Simulation summary

Ti6CoCu5 (space group #35), (010) surface plane, 6.5 Å film by r2SCAN => avg. NN distance r_NN 2.452 Å, film thickness (nucleus to nucleus) 4.233 Å, shortest nearest-neighbor distance 2.286 Å
Si2Se (space group #63), sheet, 2 layers by r2SCAN+rVV10 => avg. NN distance r_NN 2.315 Å, out-of-plane distance between the outermost atoms 16.72 Å, mean interlayer spacing ⟨d⟩ 9.727 Å
Sr3BiS4 (space group #139), (100) surface plane, 15.0 Å film by r2SCAN => avg. NN distance r_NN 2.889 Å, film thickness (nucleus to nucleus) 12.21 Å, shortest nearest-neighbor distance 2.577 Å
RaAgPoF (space group #129), (101) surface plane, 8.4 Å film by HSE06 => avg. NN distance r_NN 2.743 Å, film thickness (nucleus to nucleus) 6.960 Å, shortest nearest-neighbor distance 2.550 Å
ordered Cs0.5Li0.5CuBr2 (space group #23), (001) surface plane, 13.5 Å film by HSE06 => avg. NN distance r_NN 2.491 Å, film thickness (nucleus to nucleus) 12.19 Å, shortest nearest-neighbor distance 2.266 Å
Pd6Al5 (space group #71), (001) surface plane, 12.9 Å film by r2SCAN => avg. NN distance r_NN 2.567 Å, film thickness (nucleus to nucleus) 10.83 Å, shortest nearest-neighbor distance 2.486 Å
CrPdAs (space group #62), (001) surface plane, 7.5 Å film by PBEsol => avg. NN distance r_NN 2.466 Å, film thickness (nucleus to nucleus) 5.832 Å, shortest nearest-neighbor distance 2.402 Å
CoCu3 (space group C2/m), (010) surface, 6.1 Å film by r2SCAN => avg. NN distance r_NN 2.424 Å, film thickness (nucleus to nucleus) 4.887 Å, shortest nearest-neighbor distance 2.311 Å
Ba2Ga3Si (space group #187), (11-20) surface plane, 6.5 Å film by r2SCAN => avg. NN distance r_NN 2.763 Å, film thickness (nucleus to nucleus) 4.697 Å, shortest nearest-neighbor distance 2.390 Å
CaCuBi (space group #129), (001) surface plane, 13.8 Å film by PBEsol => avg. NN distance r_NN 2.858 Å, film thickness (nucleus to nucleus) 10.73 Å, shortest nearest-neighbor distance 2.783 Å
Hf2PdSi2 (space group #71), (100) surface plane, 7.6 Å film by r2SCAN => avg. NN distance r_NN 2.540 Å, film thickness (nucleus to nucleus) 5.772 Å, shortest nearest-neighbor distance 2.369 Å
Ge3C (space group Imm2), (100) surface, 9.3 Å film by r2SCAN => avg. NN distance r_NN 1.988 Å, film thickness (nucleus to nucleus) 8.252 Å, shortest nearest-neighbor distance 1.336 Å
NiGaO3 (space group #148), (100) surface plane, 8.2 Å film by PBEsol => avg. NN distance r_NN 1.831 Å, film thickness (nucleus to nucleus) 7.966 Å, shortest nearest-neighbor distance 1.762 Å
Cs2AgGaCl6 (space group #225), (110) surface plane, 7.2 Å film by HSE06 => avg. NN distance r_NN 2.604 Å, film thickness (nucleus to nucleus) 6.946 Å, shortest nearest-neighbor distance 2.233 Å
AuSb (space group Fm-3m), (110) surface, 4.0 Å film by r2SCAN => avg. NN distance r_NN 2.666 Å, film thickness (nucleus to nucleus) 1.783 Å, shortest nearest-neighbor distance 2.666 Å
CdHg2S2Se (space group #36), (010) surface plane, 10.9 Å film by HSE06 => avg. NN distance r_NN 2.513 Å, film thickness (nucleus to nucleus) 9.161 Å, shortest nearest-neighbor distance 2.413 Å
Ni7Zn3 (space group #12), (010) surface plane, 5.4 Å film by PBEsol => avg. NN distance r_NN 2.419 Å, film thickness (nucleus to nucleus) 3.744 Å, shortest nearest-neighbor distance 2.392 Å
Ba2Zn (space group #139), (110) surface plane, 8.6 Å film by r2SCAN => avg. NN distance r_NN 3.425 Å, film thickness (nucleus to nucleus) 5.823 Å, shortest nearest-neighbor distance 3.332 Å
LaIr2Al2, (100) film, about 8 Å thick (on the ordered crystal's own axes), with Ga for the outermost Al by PBEsol => avg. NN distance r_NN 2.572 Å, out-of-plane distance between the outermost atoms 6.853 Å, nearest-neighbour distance from a substitution site to the rest of the slab 2.490 Å
double perovskite BYNO, (110) surface plane, 8.9 Å film by r2SCAN => avg. NN distance r_NN 2.153 Å, film thickness (nucleus to nucleus) 8.520 Å, shortest nearest-neighbor distance 1.837 Å
W2ReS4Se2 (space group Cm), sheet, 2 layers by r2SCAN+D3(BJ) => avg. NN distance r_NN 2.418 Å, out-of-plane distance between the outermost atoms 9.565 Å, mean interlayer spacing ⟨d⟩ 6.287 Å
Ti2Al3 (space group #83), (110) surface plane, 8.9 Å film by r2SCAN => avg. NN distance r_NN 2.725 Å, film thickness (nucleus to nucleus) 7.911 Å, shortest nearest-neighbor distance 2.667 Å
Cr3CAs (space group #63), (110) surface plane, 5.6 Å film by r2SCAN (remark: not the ground state; doubtful) => avg. NN distance r_NN 2.048 Å, film thickness (nucleus to nucleus) 5.431 Å, shortest nearest-neighbor distance 1.883 Å
Tl5BiSe4 (space group #12), (010) surface plane, 6.4 Å film by PBEsol => avg. NN distance r_NN 2.923 Å, film thickness (nucleus to nucleus) 5.182 Å, shortest nearest-neighbor distance 2.777 Å
FeCoPdNi (space group #99), (110) surface plane, 5.4 Å film by PBEsol => avg. NN distance r_NN 2.444 Å, film thickness (nucleus to nucleus) 3.882 Å, shortest nearest-neighbor distance 2.369 Å
Mg3AuZn2 (space group P4/mmm), (110) surface, 9.3 Å film by r2SCAN => avg. NN distance r_NN 2.814 Å, film thickness (nucleus to nucleus) 7.363 Å, shortest nearest-neighbor distance 2.801 Å
Y2ZnAl (space group #225), (110) surface plane, 7.5 Å film by r2SCAN => avg. NN distance r_NN 3.057 Å, film thickness (nucleus to nucleus) 5.186 Å, shortest nearest-neighbor distance 3.007 Å
potassium tribromide (KBr3) (space group #2), (010) surface plane, 12.3 Å film by PBEsol => avg. NN distance r_NN 2.747 Å, film thickness (nucleus to nucleus) 10.00 Å, shortest nearest-neighbor distance 2.574 Å
Hf6CuTe2 (space group #189), (10-10) surface plane, 6.5 Å film by r2SCAN => avg. NN distance r_NN 2.756 Å, film thickness (nucleus to nucleus) 4.599 Å, shortest nearest-neighbor distance 2.564 Å
ordered MgIn0.8Al0.2 (space group #123), (110) surface plane, 4.5 Å film by r2SCAN => avg. NN distance r_NN 3.006 Å, film thickness (nucleus to nucleus) 2.509 Å, shortest nearest-neighbor distance 2.684 Å
Co4Pt (space group #87), (110) surface plane, 4.0 Å film by PBEsol => avg. NN distance r_NN 2.370 Å, film thickness (nucleus to nucleus) 2.938 Å, shortest nearest-neighbor distance 2.340 Å
Mg2Pd3Zn (space group #123), (110) surface plane, 8.4 Å film by r2SCAN => avg. NN distance r_NN 2.643 Å, film thickness (nucleus to nucleus) 6.678 Å, shortest nearest-neighbor distance 2.562 Å